formula; symmetry; case; method; remark; result
Ru(0001), with a full layer of H in fcc hollows; -; "O atom (in H2O2; bonded to H and O, and to Ru of the surface) of reacted O3 (split into H2O2 (with H2 from the slab, on Ru) and O (on Ru)), coverage 0.99 per nm²"; r²SCAN on r²SCAN+rVV10 geometries; other products may be lower; "atoms-in-molecules (AIM) charge on O in the ground state -0.69 e; Bader charge of O with the core hole (hole charge included) -0.55 e; extra electrons in the adsorbate's Bader volumes with the core hole relative to the ground state (overestimate of charge transfer) 0.68"
alpha-Al2O3; R-3c; C on Al's site next to interstitial O, charge +1; r2SCAN meta-GGA; -; "QTAIM charge of a single O atom 0.7 Å away from the defect centre -0.55 e; QTAIM charge of a single O atom 1.7 Å away from the defect centre -1.43 e; q_Bader(O) averaged over 2 atoms 1.8 Å from the defect center -1.40 e; QTAIM charge of a single O atom 1.9 Å away from the defect centre -0.94 e; QTAIM charge of a single O atom 2.4 Å away from the defect centre -1.58 e; QTAIM charge of a single O atom 2.5 Å away from the defect centre -1.64 e"
dried a-SiO₂ with strained, exposed Si atoms and 1.4 free OH groups per nm²; -; O atom (bonded to C, and to Si of the surface) of intact adsorbed HCOOH, adsorbate coverage of 0.69 per nm²; r²SCAN on r²SCAN+rVV10 geometries; "one small patch, and a learned potential made the glass; the surface is metastable, as it has a lower form; at best metastable, as a reacted form is lower; less sure, as electrons probably drifted into a level that the hole pulls down"; "Bader charge of O with the core hole (hole charge included) -0.75 e; extra electrons in the adsorbate's Bader volumes with the core hole relative to the ground state (overestimate of charge transfer) 0.23"
wurtzite ZnO; P63mc; N on O's site next to a vacancy of O, charge -1, atom: O with 4 Zn at 1.96 to 2.03 Å, 3.2 Å from the defect; r2SCAN meta-GGA; -; "QTAIM atomic charge of O in the ground state -1.28 e; defect-induced change in the Bader charge on oxygen -0.01 e"